Computed values

DFT-r2SCAN predicts that an AlCo6Ga5(010) slab (#65) (12.0-Å-thick slab) has an electron work function of 4.9 eV.

r²SCAN+SOC predicts that a MoTa5W4(101) slab (#123) (12.6-Å-thick slab) (remark: doubtful: it includes the strain energy of another functional's geometry) has a surface energy σ of 3.6 J m⁻².

DFT-HSE06 predicts that a neutral Li interstitial (Li_i) in Cl6LiRbTe (#149) (pure-element reservoirs, 27-atom supercell) (remark: doubtful: it includes the strain energy of another functional's geometry) has an energy of formation of -1.0 eV.

rev-vdW-DF2 predicts that a Si substitutional on Ge (SiGe) (next to 3 Ir) in Ge2IrMg4Rh (#187) (1/8 substitution) (remark: doubtful: it includes the strain energy of another functional's geometry) has a substitutional energy of -0.4 eV.

r²SCAN+D3(BJ) predicts that a 2D sheet of Mo2S3Te (#10) (2L) has a computed band gap of 0.8 eV.

PET-OMAD-S (machine-learned potential) gives a Pb substitutional on Ba (PbBa) in Ba2O6SnTi (#225) (1/8 substitution) a substitutional energy of 4.3 eV.

DFT-PBEsol gives BFeY (#129) a heat of formation of -0.4 eV per atom.

PET-OMat-S (machine-learned potential) gives Al3As2GaP2 (#38) a ΘD (elastic) of 418.7 K.

DFT-PBEsol predicts that BiNa2O6Ta (#146) has a Hill shear modulus of 67.26 GPa, an E_Hill of 172.0 GPa, an elastic stiffness c11 of 235.9 GPa and an elastic stiffness c12 of 69.67 GPa.

DFT-PBEsol predicts that Al6IrRh (#12) has a computed band gap of 0.0 eV.

DFT-HSE06 predicts that Ga substituting for Si (site 3 of 8) in Si8CGe7 (Pm) (1 in 16) has a density of states within about 0.4 eV of the Fermi energy of 0.107 states/eV per atom.

r²SCAN+D3(BJ) gives a 2D sheet of At3La (#63) (2L) a mean nearest-neighbour distance of 3.343 Å, a thickness excluding van der Waals radii of 12.37 Å and a mean interlayer distance of 7.334 Å.